DFT results

According to HSE03, a sheet of CrCo3S4Br4 has a total magnetic moment per atom of 0.25 μ_B/atom. According to PET-OMat-S (machine-learned potential), a Cd2Mn3Te5(11-20) slab (R3m) (6.8 Å slab) (remark: not the ground state) has a γ_surf of 0.27 J/m². According to r2SCAN, the neutral Sn_Ti defect in TiSnS3Se (P3m1) (vs. pure elements, 24 atoms/cell) (remark: doubtful: it includes the strain energy of another functional's geometry) has an energy of formation of 3.44 eV. According to r2SCAN, the N_C defect (next to 5 Hf and 1 Ti) in Hf2TiC3 (I4/mmm) (1-in-15 replacement) (remark: doubtful) has a substitution energy E_sub of -2.25 eV.